Task: estimate the HSE06 on r²SCAN+rVV10 geometries result for a 180° domain wall on the (100) plane of Pca2_1 ZrO₂ (tetragonal arrangement kept, polar layers translated by half a lattice period, biaxial strain -1% across the polar direction) (remark: not checked against measurements; no true barrier, as the top lies below an end in this method).
Answer: barrier for rigid one-step wall motion, O staying in its cation tetrahedron -2.3 mJ/m²